First-principles data

According to r2SCAN + harmonic transition-state theory, V_O near an interface of HfO2/SiO2/Si(110) (0.4 Å into the amorphous SiO2 from interface 3, the second interface of SiO2 with HfO2, total charge 0, reaction: Si-Si + H2 → Si-H + H-Si) (remark: one path at one site in one model; only H's modes are counted; no tunnelling; not checked against measurements) has a reverse H/D kinetic isotope effect at 125 °C of 3.8 and a reverse H/D kinetic isotope effect at 400 °C of 2.3.